Simulation summary

An O atom (bonded to 2 In and 1 Ga; to 3 In and 1 Ga without the defect; 3.71 Å from the defect) at interstitial H (charge -1; as a hydroxyl; nearest metals In at 2.5 Å, In at 2.5 Å, In at 2.6 Å, Zn at 2.9 Å and Ga at 3.1 Å) in amorphous InGaZnO₄ (a-InGaZnO₄) was studied in r²SCAN (remark: not checked against measurements; a learned potential made the glass; metals trap two of the electrons, and in HSE06 such forms are almost never as stable as charge +1; includes a lasting rearrangement of the glass; without the cell's charged background, about 0.2 eV higher per unit of positive charge; with the core hole its sign may differ), where its initial-state O 1s binding-energy shift (relative to its element's mean in the defect-free film) equals -0.57 eV and its initial-state O 1s binding-energy shift (relative to the same atom without the defect) equals -0.69 eV.